{"compound": "In-Ga-Zn oxide (amorphous, 1:2:1 metal atomic ratio)", "system": "O atom (bonded to 2 Ga and 1 Zn; 3.94 Å from the defect) at an O vacancy holding two H (charge +2; as one H on metal and a hydroxyl; the missing O was bonded to 2 Ga and 1 Zn; nearest metals Ga at 1.6 Å, Zn at 2.7 Å, Ga at 2.8 Å, Ga at 2.8 Å and Ga at 3.1 Å)", "method": "r²SCAN", "remark": "not checked against measurements; a learned potential made the glass; without the cell's charged background, about 0.2 eV higher per unit of positive charge; with the core hole its sign may differ", "initial-state O 1s binding-energy shift (relative to its element's mean in the defect-free film) [eV]": 0.16, "initial-state O 1s binding-energy shift (relative to the same atom without the defect) [eV]": 0.24}
{"compound": "In-Ga-Zn oxide (amorphous, 5:1:6 metal atomic ratio)", "system": "O atom (bonded to 3 In and 1 Zn; 2.47 Å from the defect) at two interstitial H from a split H2 (charge 0; as one H on metal and a hydroxyl; the metals nearest to either H are Zn at 1.7 Å, Zn at 1.8 Å, In at 2.7 Å, Zn at 2.7 Å and Zn at 2.7 Å)", "method": "r²SCAN", "remark": "not checked against measurements; a learned potential made the glass; with the core hole its sign may differ", "initial-state O 1s binding-energy shift (relative to its element's mean in the defect-free film) [eV]": 0.15, "initial-state O 1s binding-energy shift (relative to the same atom without the defect) [eV]": -0.09}
{"compound": "Al₃Hf", "space_group": "I4/mmm, tetragonal", "system": "free-standing [100] NW (diameter 0.62 nm), D0₂₂ structure, 7 atoms per repeat, Al₅Hf₂", "method": "RPBE on rescaled r2SCAN geometries", "remark": "not checked against measurements; run without spin, though it may be magnetic", "excess energy over the bulk crystal (0 K, surplus atoms referred to Hf metal) [eV/atom]": 1.251, "excess energy per nominal surface area (0 K, surplus atoms referred to Hf metal) [J/m²]": 1.78}
{"compound": "O vacancy with added H and F near the a-Al₂O₃/a-InGaZnO₄ interface", "system": "5.1 angstroms inside the Al₂O₃ (amorphous) from interface 1", "method": "HSE06", "remark": "one site in one model; not checked against measurements", "binding energy (positive if bound) relative to a free H atom and a free F atom (charge +1 before and after) [eV]": 6.74, "binding energy (positive if bound) relative to a free H atom and a free F atom (charge 0 before and after) [eV]": 8.63}
{"compound": "4H-SiC", "space_group": "P6₃mc, hexagonal", "system": "phosphorus-for-silicon substitution adjacent to a phosphorus-for-carbon substitution (P_Si–P_C), hk pair with h on the C sublattice and k on the Si sublattice, net magnetic moment 0 μB when the charge is +2 and 1 μB when it is +1", "method": "HSE06 + one-dimensional multiphonon theory", "remark": "one charge is never the lowest (negative U); the pair isn't bound at some charges; from an extrapolated curve; near or past the s-wave limit, so it only shows fast capture; such values missed their lab check badly, and real capture can be far faster", "direct multiphonon capture cross-section at 300 K (electron capture at charge +2) [cm²]": 2.9e-13, "direct multiphonon capture cross-section at 150 K (electron capture at charge +2) [cm²]": 5.2e-13, "direct multiphonon capture cross-section at 450 K (electron capture at charge +2) [cm²]": 2.2e-13, "direct multiphonon capture coefficient at 300 K (electron capture at charge +2) [cm³/s]": 5.7e-06, "activation energy of the capture cross-section near 300 K (electron capture at charge +2) [eV]": -0.02}
{"compound": "bare C54-TiSi2(001)", "system": "surface Ti atom (bonded to 8 Si, and to Si of the adsorbate; level with the adsorbate-free surface's top heavy atom; one of 2 alike) beside reacted SiCl2 (split into Si (on Si and Ti) and 2 × Cl (on Ti)), coverage 0.64 per nm²", "method": "RPBE ΔSCF on r2SCAN+rVV10 geometries", "remark": "its lab check passed, but had no case like this; the thin slab distorts; the surface is metastable, as it has a lower form; other products may be lower", "core-level Ti 2p3/2 binding-energy shift (relative to the substrate's own line) [eV]": 0.50}
{"compound": "N abstraction from N₂O* forming NO* and N* on Ru(0001) functionalized with 2.5 acac per nm²", "system": "1.59 nm² cell, acac: acetylacetonate", "method": "rev-vdW-DF2", "remark": "this method missed its lab check on clean surfaces' barriers", "activation barrier from the adsorbed reactant [eV]": 0.16, "reverse activation barrier from the separately adsorbed products [eV]": 2.01, "energy of the transition state relative to the gas-phase reactant [eV]": -1.20}
{"compound": "Si₂N₂O", "space_group": "Cmc2₁, orthorhombic", "system": "phosphorus-for-silicon substitution adjacent to a phosphorus-for-silicon substitution (P_Si–P_Si), charge 0, C1 symmetry, local vibrational mode: the highest of 2, mainly a stretch of N-P", "method": "r²SCAN", "remark": "its lab check passed, but had no case like this", "harmonic wavenumber [cm-1]": 1311, "harmonic wavenumber (¹⁵N in place of ¹⁴N at an N 1.53 Å from the defect's P) [cm-1]": 1279}
{"compound": "amorphous gallium zinc oxide with an atomic Ga:Zn ratio of 5:1", "system": "O atom (bonded to 2 Ga and 1 Zn at 1.82 to 2.00 Å) (the higher in coupling of 2 such), defect-free quenched configuration #8", "method": "r²SCAN", "remark": "such values missed their lab check; a learned potential made the glass", "quadrupole coupling C_Q of ¹⁷O [MHz]": 5.69, "field-gradient asymmetry η": 0.23}
{"compound": "low-density amorphous structure of InGaZnO₄ at 5.53 grams per cubic centimetre", "system": "O atom (bonded to 2 In and 1 Zn; 2.82 Å from the defect) at an O vacancy with one H 2.6 Å away (charge -1; as H on metal; the missing O was bonded to 2 In and 1 Zn; the metals nearest to the vacant site are In at 1.5 Å, In at 1.9 Å, Zn at 3.3 Å, Zn at 3.4 Å and Zn at 3.5 Å)", "method": "LAK on r2SCAN geometries", "remark": "such values missed their lab check; a learned potential made the glass; the structure isn't a minimum in HSE06; metals trap two of the electrons, and in HSE06 such forms are almost never as stable as charge +1", "quadrupole coupling C_Q of ¹⁷O [MHz]": 2.94}
{"compound": "amorphous indium gallium oxide with an atomic In:Ga ratio of 2:1", "system": "Ga atom (neighbours O at 1.88, 1.91, 1.96 and 2.21 Å; H at 1.56 Å; nearest metal Ga at 2.79 Å; 1.56 Å from the defect) at interstitial H (charge -1; as H on metal; nearest metals Ga at 1.6 Å, In at 2.1 Å, Ga at 3.0 Å, Ga at 3.1 Å and Ga at 3.4 Å)", "method": "HSE06 ΔSCF on r2SCAN geometries", "remark": "not checked against measurements; a learned potential made the glass; usually not the lowest form at this charge; without the cell's charged background, about 0.2 eV higher per unit of positive charge", "core-level Ga 2p binding-energy shift (relative to its element's mean in the defect-free film) [eV]": -0.67}
{"compound": "wurtzite-phase AlN (0001) layer between two grounded Ru (0001) contacts", "system": "8 cation planes thick, hcp Ru strained to fit the film, abrupt single-domain model, with 1/3 N removed for each outermost cation at its top interface, polarized away from the top interface", "method": "LDA on r2SCAN+rVV10 geometries", "remark": "not checked against measurements", "out-of-plane electric field in the film (negative if it opposes the polarization) [MV/cm]": 4.4}
{"compound": "product complex of the gas-phase protolysis W((CH3)3CN)2(N(CH3)2)2 + HCOOH → W((CH3)3CN)2(N(CH3)2)(HCOO) + HN(CH3)2", "system": "total electron spin 0", "method": "PW6B95-D3(BJ)//ωB97X-D3(BJ)", "remark": "not checked against measurements", "enthalpy at 298 K relative to the separated reactants [kJ/mol]": -107.8}
{"compound": "clean β-Si₃N₄(0001) surface", "system": "C atom (in C6H14NSi; bonded to H, N and 2 C; one of 2 alike) of reacted SiH3(NiPr2) (split into C6H14NSi (on N and Si), H (on Si) and 2 × H (on N)), surface coverage 0.67 nm⁻²", "method": "HSE06 ΔSCF on r2SCAN+rVV10 geometries", "remark": "not checked against measurements; the surface is metastable, as it has a lower form; other products may be lower", "core-level C 1s binding-energy shift (relative to C bonded to H, N and 2 C in gaseous SiH3(NiPr2)) [eV]": -0.29}
{"compound": "In-Ga-Zn oxide (amorphous, 1:1:2 metal atomic ratio)", "system": "Ga atom (bonded to 4 O; 2.88 Å from the defect) at an O vacancy (charge +2; the missing O was bonded to 1 Ga and 3 Zn; nearest metals Zn at 2.1 Å, Zn at 2.3 Å, Ga at 2.9 Å, Zn at 2.9 Å and Zn at 3.4 Å)", "method": "r²SCAN", "remark": "not checked against measurements; a learned potential made the glass; without the cell's charged background, about 0.2 eV higher per unit of positive charge; with the core hole its sign may differ", "initial-state Ga 1s binding-energy shift (relative to its element's mean in the defect-free film) [eV]": 0.07, "initial-state Ga 1s binding-energy shift (relative to the same atom without the defect) [eV]": 0.26}
{"compound": "ZrSi₂(s) formation via ZrF₄(g) + 8 SiH₃Cl(g) → ZrSi₂(s) + 4 SiCl₂(g) + 2 SiF₂(g) + 12 H₂(g)", "method": "rev-vdW-DF2", "remark": "this method missed its lab check, putting depositions too far uphill", "electronic reaction energy [eV]": 7.01, "reaction free energy with each gas at 1 bar (200 °C) [eV]": 1.22, "reaction free energy with each gas at 1 bar (300 °C) [eV]": 0.15, "reaction free energy with each gas at 1 bar (400 °C) [eV]": -0.93}
{"compound": "α-Al₂O₃", "space_group": "R-3c, rhombohedral", "system": "oxygen monovacancy adjacent to a hafnium-for-aluminum substitution (V_O–Hf_Al), charge -1, spin 1, about C1 symmetry, nucleus: Al with 5 O at 1.83 to 2.07 Å, 2.65 Å from the atom with the most spin, mean of 2 alike", "method": "HSE06", "remark": "the ground state is unsure", "quadrupole coupling eQVzz/h of ²⁷Al [MHz]": -8.96, "field-gradient asymmetry η": 0.33, "net spin on the atom (in its Voronoi cell) [electrons]": 0.192, "net s spin on the atom (in its PAW sphere) [electrons]": 0.033, "net p spin on the atom (in its PAW sphere) [electrons]": 0.036, "net d spin on the atom (in its PAW sphere) [electrons]": 0.014}
{"compound": "step in which adsorbed W(CH₃)Br₄ and adsorbed H react to give adsorbed WBr₄ and adsorbed CH₄ on W(110)", "method": "rev-vdW-DF2", "remark": "this method missed its lab check; the barrier may be far too high, as the path may not begin at the reactant's lowest pose; the path's real top is probably higher; only an estimate, as no saddle converged", "activation barrier from the separately adsorbed reactants [eV]": 0.74}
{"compound": "amorphous indium gallium oxide with an atomic In:Ga ratio of 1:2", "system": "O vacancy holding one H (charge 0; as H on metal; the missing O was bonded to 2 In and 2 Ga; nearest metals Ga at 1.7 Å, Ga at 2.3 Å, In at 2.4 Å, In at 2.6 Å and Ga at 3.6 Å)", "method": "HSE06", "remark": "not checked against measurements; a learned potential made the glass; a separate and much higher structure than the next lower charge's; it may ionize in a larger cell", "energy relative to the mean of the two neighbouring charge states (positive if this form is never stable) [eV]": 2.49}
{"compound": "diamond cubic Si", "system": "substitutional platinum adjacent to substitutional arsenic (Pt_Si–As_Si), N↑ − N↓ equivalent to 0 μB at q = +1 and 1 μB at q = 0", "method": "r²SCAN", "remark": "such energies were too low in their lab check", "vertical emission energy if radiative (electron capture at charge +1) [eV]": 0.29, "vertical photoionization energy (electron release from charge 0) [eV]": 0.47, "vertical emission energy if radiative (hole capture at charge 0) [eV]": 0.30, "vertical photoionization energy (hole release from charge +1) [eV]": 0.48}
{"compound": "NO on Se's site in free-standing monolayer 1T-PtSe2", "method": "rev-vdW-DF2", "remark": "depends on the cell's size; such values missed their lab check", "transition level above valence band (0/-1) [eV]": 1.07, "transition level below conduction band (0/-1) [eV]": 0.24, "transition level relative to the vacuum level (0/-1) [eV]": -4.79}
{"compound": "AlN(0001) with 0.75 F per top-layer Al atom", "system": "N atom (bonded to H and 2 C, and to Al of the surface; donating 2 H bonds to F) of intact adsorbed HNMe2, surface coverage 1.00 nm⁻²", "method": "r2SCAN on r2SCAN+rVV10 geometries", "remark": "the slab has an unscreened polarization field; a bond of the surface opens", "Bader charge of N (ground state) [e]": -1.36, "Bader charge of N (with the core hole, counting its charge) [e]": -1.29, "adsorbate's gain of Bader electrons with the core hole (which overstates the charge transfer)": 0.17}
{"compound": "AlN in the NaCl (B1) structure containing 25% beryllium and 25% hafnium on the metal sites", "system": "0 GPa, Al₂₄Be₁₂Hf₁₂N₄₈ quasirandom supercell, single configuration", "method": "PBEsol", "remark": "not checked against measurements", "lattice constant a [Å]": 4.211}
{"compound": "SiH₃CH₃* dissociation to SiH₂CH₃* and H* on the Co/Si-terminated CoSi(100) surface with 13.7 preadsorbed Si atoms per nm²", "system": "in-plane cell area 1.17 nm²", "method": "rev-vdW-DF2", "remark": "this method missed its lab check on clean surfaces' barriers", "activation barrier from the adsorbed reactant [eV]": 0.61, "reverse activation barrier from the separately adsorbed products [eV]": 1.61, "energy of the transition state relative to the gas-phase reactant [eV]": 0.27}